YCoGe2 in Cmcm, orthorhombic; DFT (r2SCAN); phonon energy at which the cumulative resistivity at 77 K reaches 50% of its total: 13 meV